Simulation summary

[HSE06 + Boltzmann transport with a constant mean free path] Li1 S2 Sn1 (space group R-3m, rhombohedral), after r2SCAN structural relaxation (remark: the same calculation in r2SCAN missed its lab check; the lattice has imaginary phonons at 295 K in one or more functionals; the mean Hall coefficient's sign depends on the scattering that is assumed): ordinary low-field Hall coefficient R_H for B ∥ a at 295 K (negative for electrons) = 1.78 ×10⁻¹⁰ m³/C, weak-field ordinary Hall constant at 295 K for a c-axis field (positive if hole-like) = -2.99 ×10⁻¹⁰ m³/C, orientationally averaged weak-field ordinary Hall coefficient at 295 K = 0.193 ×10⁻¹⁰ m³/C
[PBEsol + Boltzmann transport with a constant relaxation time] Ga3 Ni2 (space group P-3m1, trigonal), after r2SCAN structural relaxation (remark: the same calculation in r2SCAN missed its lab check on Hall coefficients for a constant mean free path): ordinary low-field Hall coefficient R_H for B ∥ a at 295 K (negative for electrons) = 2.54 ×10⁻¹⁰ m³/C, weak-field ordinary Hall constant at 295 K for a c-axis field (positive if hole-like) = 3.56 ×10⁻¹⁰ m³/C, orientationally averaged weak-field ordinary Hall coefficient at 295 K = 2.88 ×10⁻¹⁰ m³/C
[HSE06 + Boltzmann transport with a constant relaxation time] La3PbC (space group Pm-3m), r2SCAN structure (remark: the same calculation in r2SCAN missed its lab check on Hall coefficients for a constant mean free path): initial slope dρ_H/dB of the ordinary Hall resistivity at 295 K (negative if electron-like) = -7.25 ×10⁻¹⁰ m³/C
[LAK + Boltzmann transport with a constant relaxation time] Ge1 Pt1 Sc1 (space group Pnma, orthorhombic), relaxed using the r2SCAN functional, b the shortest axis and c the longest (remark: the same calculation in r2SCAN missed its lab check on Hall coefficients for a constant mean free path; so anisotropic that a polycrystal's value can lie far from the mean): ordinary low-field Hall coefficient R_H for B ∥ a at 295 K (negative for electrons) = 7.22 ×10⁻¹⁰ m³/C, 295 K ordinary Hall coeff. (low field, B along b, − for electrons, + for holes) = 2.32 ×10⁻¹⁰ m³/C, weak-field ordinary Hall constant at 295 K for a c-axis field (positive if hole-like) = 2.56 ×10⁻¹⁰ m³/C, orientationally averaged weak-field ordinary Hall coefficient at 295 K = 4.03 ×10⁻¹⁰ m³/C
[r2SCAN + spin-orbit coupling + Boltzmann transport with a constant mean free path] FeB-type YPt (space group Pnma, orthorhombic), structure optimized with r2SCAN, axes chosen so that a > c > b (remark: the same calculation in r2SCAN missed its lab check; a component's sign depends on the scattering that is assumed): ordinary low-field Hall coefficient R_H for B ∥ a at 295 K (negative for electrons) = 1.85 ×10⁻¹⁰ m³/C, 295 K ordinary Hall coeff. (low field, B along b, − for electrons, + for holes) = -2.74 ×10⁻¹⁰ m³/C, weak-field ordinary Hall constant at 295 K for a c-axis field (positive if hole-like) = 0.685 ×10⁻¹⁰ m³/C, orientationally averaged weak-field ordinary Hall coefficient at 295 K = -0.068 ×10⁻¹⁰ m³/C
[r2SCAN + spin-orbit coupling + Boltzmann transport with a constant relaxation time] Pt5GaP (space group P4/mmm), r2SCAN structure (remark: the same calculation in r2SCAN missed its lab check on Hall coefficients for a constant mean free path; the lattice has imaginary phonons at 295 K in one or more functionals; a component's sign depends on the scattering that is assumed): ordinary low-field Hall coefficient R_H for B ∥ a at 295 K (negative for electrons) = 9.98 ×10⁻¹⁰ m³/C, weak-field ordinary Hall constant at 295 K for a c-axis field (positive if hole-like) = 2.17 ×10⁻¹⁰ m³/C, orientationally averaged weak-field ordinary Hall coefficient at 295 K = 7.37 ×10⁻¹⁰ m³/C
[r2SCAN + spin-orbit coupling + Boltzmann transport with a constant mean free path] LuNiSn4 (space group Cmmm), r2SCAN structure, axes a < c < b (remark: the same calculation in r2SCAN missed its lab check; a component's sign depends on the scattering that is assumed; so anisotropic that a polycrystal's value can lie far from the mean): ordinary low-field Hall coefficient R_H for B ∥ a at 295 K (negative for electrons) = 1.42 ×10⁻¹⁰ m³/C, 295 K ordinary Hall coeff. (low field, B along b, − for electrons, + for holes) = -1.05 ×10⁻¹⁰ m³/C, weak-field ordinary Hall constant at 295 K for a c-axis field (positive if hole-like) = 7.19 ×10⁻¹⁰ m³/C, orientationally averaged weak-field ordinary Hall coefficient at 295 K = 2.52 ×10⁻¹⁰ m³/C
[HSE06 + Boltzmann transport with a constant relaxation time] Ga1 Y1 Zn1 (space group P6_3/mmc, hexagonal), after r2SCAN structural relaxation (remark: the same calculation in r2SCAN missed its lab check on Hall coefficients for a constant mean free path; a component's sign depends on the scattering that is assumed): ordinary low-field Hall coefficient R_H for B ∥ a at 295 K (negative for electrons) = 1.31 ×10⁻¹⁰ m³/C, weak-field ordinary Hall constant at 295 K for a c-axis field (positive if hole-like) = 3.35 ×10⁻¹⁰ m³/C, orientationally averaged weak-field ordinary Hall coefficient at 295 K = 1.99 ×10⁻¹⁰ m³/C
[r2SCAN + spin-orbit coupling + Boltzmann transport with a constant relaxation time] Bi2 Pd3 S2 (space group C2/m, monoclinic), structure relaxed with r2SCAN, axes chosen so that a > b > c (remark: the same calculation in r2SCAN missed its lab check on Hall coefficients for a constant mean free path; so anisotropic that a polycrystal's value can lie far from the mean): orientationally averaged weak-field ordinary Hall coefficient at 295 K = 0.945 ×10⁻¹⁰ m³/C
[PBEsol + Boltzmann transport with electron-phonon scattering] AlB2-type LuB2 (space group P6/mmm, hexagonal) (remark: the same calculation in r2SCAN missed its lab check on Hall coefficients for a constant mean free path): ordinary low-field Hall coefficient R_H for B ∥ a at 295 K (negative for electrons) = 0.656 ×10⁻¹⁰ m³/C, weak-field ordinary Hall constant at 295 K for a c-axis field (positive if hole-like) = -0.069 ×10⁻¹⁰ m³/C, orientationally averaged weak-field ordinary Hall coefficient at 295 K = 0.415 ×10⁻¹⁰ m³/C, phonon-limited Hall mobility at 295 K from direction-averaged transport coefficients = 4.6 cm² V⁻¹ s⁻¹
[HSE06 + Boltzmann transport with a constant relaxation time] Ta4AlC3 (space group P63/mmc), r2SCAN structure (remark: the same calculation in r2SCAN missed its lab check on Hall coefficients for a constant mean free path): ordinary low-field Hall coefficient R_H for B ∥ a at 295 K (negative for electrons) = -8.50 ×10⁻¹⁰ m³/C, weak-field ordinary Hall constant at 295 K for a c-axis field (positive if hole-like) = -1.69 ×10⁻¹⁰ m³/C, orientationally averaged weak-field ordinary Hall coefficient at 295 K = -6.23 ×10⁻¹⁰ m³/C
[PBEsol + Boltzmann transport with a constant relaxation time] Cu4 Si4 Zr3 (space group Immm, orthorhombic), r2SCAN-relaxed structure, a < b < c (remark: the same calculation in r2SCAN missed its lab check on Hall coefficients for a constant mean free path): ordinary low-field Hall coefficient R_H for B ∥ a at 295 K (negative for electrons) = -0.618 ×10⁻¹⁰ m³/C, 295 K ordinary Hall coeff. (low field, B along b, − for electrons, + for holes) = 4.04 ×10⁻¹⁰ m³/C, weak-field ordinary Hall constant at 295 K for a c-axis field (positive if hole-like) = 7.99 ×10⁻¹⁰ m³/C, orientationally averaged weak-field ordinary Hall coefficient at 295 K = 3.80 ×10⁻¹⁰ m³/C
[PBEsol + Boltzmann transport with a constant mean free path] MnP-type ZrTe, structure optimized with r2SCAN, axes chosen so that a > c > b (remark: the same calculation in r2SCAN missed its lab check): ordinary low-field Hall coefficient R_H for B ∥ a at 295 K (negative for electrons) = -18.9 ×10⁻¹⁰ m³/C, 295 K ordinary Hall coeff. (low field, B along b, − for electrons, + for holes) = 7.63 ×10⁻¹⁰ m³/C, weak-field ordinary Hall constant at 295 K for a c-axis field (positive if hole-like) = -19.2 ×10⁻¹⁰ m³/C, orientationally averaged weak-field ordinary Hall coefficient at 295 K = -10.2 ×10⁻¹⁰ m³/C
[r2SCAN + Boltzmann transport with a constant relaxation time] As1 Cu3 S4 (space group P-43m, cubic), after r2SCAN structural relaxation (remark: this method missed its lab check on Hall coefficients for a constant mean free path; the mean Hall coefficient's sign depends on the scattering that is assumed): initial slope dρ_H/dB of the ordinary Hall resistivity at 295 K (negative if electron-like) = -4.78 ×10⁻¹⁰ m³/C
[PBEsol + Boltzmann transport with a constant relaxation time] Sr2Pt2Cd (space group Immm), r2SCAN structure, axes a < b < c (remark: the same calculation in r2SCAN missed its lab check on Hall coefficients for a constant mean free path; a component's sign depends on the scattering that is assumed): ordinary low-field Hall coefficient R_H for B ∥ a at 295 K (negative for electrons) = 0.409 ×10⁻¹⁰ m³/C, 295 K ordinary Hall coeff. (low field, B along b, − for electrons, + for holes) = -1.13 ×10⁻¹⁰ m³/C, weak-field ordinary Hall constant at 295 K for a c-axis field (positive if hole-like) = 0.706 ×10⁻¹⁰ m³/C, orientationally averaged weak-field ordinary Hall coefficient at 295 K = -0.005 ×10⁻¹⁰ m³/C
[r2SCAN + Boltzmann transport with electron-phonon scattering] ZrCl (space group R-3m) (remark: this method missed its lab check on Hall coefficients for a constant mean free path; without dispersion, so weakly bound layers or chains may lie too far apart; the lattice has imaginary phonons at 295 K in one or more functionals; so anisotropic that a polycrystal's value can lie far from the mean; numerically unsure, as it hardly conducts in one direction; the functionals disagree on the Hall coefficient's sign): ordinary low-field Hall coefficient R_H for B ∥ a at 295 K (negative for electrons) = -51.8 ×10⁻¹⁰ m³/C, weak-field ordinary Hall constant at 295 K for a c-axis field (positive if hole-like) = 114 ×10⁻¹⁰ m³/C, orientationally averaged weak-field ordinary Hall coefficient at 295 K = 3.36 ×10⁻¹⁰ m³/C
[r2SCAN + spin-orbit coupling + Boltzmann transport with a constant relaxation time] Al3 Lu1 Ni2 (space group P6/mmm, hexagonal), after r2SCAN structural relaxation (remark: the same calculation in r2SCAN missed its lab check on Hall coefficients for a constant mean free path; the mean Hall coefficient's sign depends on the scattering that is assumed): ordinary low-field Hall coefficient R_H for B ∥ a at 295 K (negative for electrons) = 3.48 ×10⁻¹⁰ m³/C, weak-field ordinary Hall constant at 295 K for a c-axis field (positive if hole-like) = -3.93 ×10⁻¹⁰ m³/C, orientationally averaged weak-field ordinary Hall coefficient at 295 K = 1.01 ×10⁻¹⁰ m³/C
[PBEsol + Boltzmann transport with a constant mean free path] delta-Ni3Sb, r2SCAN-optimized geometry with lattice parameters a < c < b (remark: the same calculation in r2SCAN missed its lab check): ordinary low-field Hall coefficient R_H for B ∥ a at 295 K (negative for electrons) = 0.704 ×10⁻¹⁰ m³/C, 295 K ordinary Hall coeff. (low field, B along b, − for electrons, + for holes) = -0.528 ×10⁻¹⁰ m³/C, weak-field ordinary Hall constant at 295 K for a c-axis field (positive if hole-like) = 0.142 ×10⁻¹⁰ m³/C, orientationally averaged weak-field ordinary Hall coefficient at 295 K = 0.106 ×10⁻¹⁰ m³/C
[LAK + Boltzmann transport with a constant mean free path] Sc2BC2 (space group I4/mmm), r2SCAN structure (remark: the same calculation in r2SCAN missed its lab check; a component's sign depends on the scattering that is assumed): ordinary low-field Hall coefficient R_H for B ∥ a at 295 K (negative for electrons) = 0.340 ×10⁻¹⁰ m³/C, weak-field ordinary Hall constant at 295 K for a c-axis field (positive if hole-like) = -1.40 ×10⁻¹⁰ m³/C, orientationally averaged weak-field ordinary Hall coefficient at 295 K = -0.241 ×10⁻¹⁰ m³/C
[r2SCAN + Boltzmann transport with a constant mean free path] Cu2 La1 (space group P6/mmm, hexagonal), after r2SCAN structural relaxation (remark: this method missed its lab check; the mean Hall coefficient's sign depends on the scattering that is assumed; the bands' parts of the mean Hall coefficient nearly cancel, so unequal scattering could change even its sign): ordinary low-field Hall coefficient R_H for B ∥ a at 295 K (negative for electrons) = 0.289 ×10⁻¹⁰ m³/C, weak-field ordinary Hall constant at 295 K for a c-axis field (positive if hole-like) = 0.029 ×10⁻¹⁰ m³/C, orientationally averaged weak-field ordinary Hall coefficient at 295 K = 0.202 ×10⁻¹⁰ m³/C
[PBEsol + Boltzmann transport with a constant mean free path] Lu1 Mo6 S8 (space group R-3, rhombohedral), after r2SCAN structural relaxation (remark: the same calculation in r2SCAN missed its lab check; so anisotropic that a polycrystal's value can lie far from the mean): ordinary low-field Hall coefficient R_H for B ∥ a at 295 K (negative for electrons) = 10.7 ×10⁻¹⁰ m³/C, weak-field ordinary Hall constant at 295 K for a c-axis field (positive if hole-like) = 33.6 ×10⁻¹⁰ m³/C, orientationally averaged weak-field ordinary Hall coefficient at 295 K = 18.3 ×10⁻¹⁰ m³/C
[LAK + Boltzmann transport with a constant mean free path] L12 ZrIr3, after r2SCAN structural relaxation (remark: the same calculation in r2SCAN missed its lab check): initial slope dρ_H/dB of the ordinary Hall resistivity at 295 K (negative if electron-like) = 1.78 ×10⁻¹⁰ m³/C
[HSE06 + Boltzmann transport with a constant mean free path] In2 Pt1 Sr1 (space group Cmcm, orthorhombic), r2SCAN-optimized geometry with lattice parameters a < c < b (remark: the same calculation in r2SCAN missed its lab check): ordinary low-field Hall coefficient R_H for B ∥ a at 295 K (negative for electrons) = -4.31 ×10⁻¹⁰ m³/C, 295 K ordinary Hall coeff. (low field, B along b, − for electrons, + for holes) = 2.36 ×10⁻¹⁰ m³/C, weak-field ordinary Hall constant at 295 K for a c-axis field (positive if hole-like) = -1.51 ×10⁻¹⁰ m³/C, orientationally averaged weak-field ordinary Hall coefficient at 295 K = -1.15 ×10⁻¹⁰ m³/C
[r2SCAN + spin-orbit coupling + Boltzmann transport with a constant mean free path] Lu1 Sn2 (space group Cmcm, orthorhombic), crystal structure from r2SCAN, cell edges c, a, b in order of increasing length (remark: the same calculation in r2SCAN missed its lab check; the mean Hall coefficient's sign depends on the scattering that is assumed): ordinary low-field Hall coefficient R_H for B ∥ a at 295 K (negative for electrons) = 0.616 ×10⁻¹⁰ m³/C, 295 K ordinary Hall coeff. (low field, B along b, − for electrons, + for holes) = -0.158 ×10⁻¹⁰ m³/C, weak-field ordinary Hall constant at 295 K for a c-axis field (positive if hole-like) = -0.038 ×10⁻¹⁰ m³/C, orientationally averaged weak-field ordinary Hall coefficient at 295 K = 0.140 ×10⁻¹⁰ m³/C